compound  symmetry  method  remark  mixing enthalpy with respect to R$\bar{3}$ K$_3$YCl$_6$ and R$\bar{3}$ Na$_3$YCl$_6$ [meV/atom]
YNaK$_2$Cl$_6$  No. 148  DFT (PBEsol)  doubtful: the cell and its end members may not have kept one structure  -8.869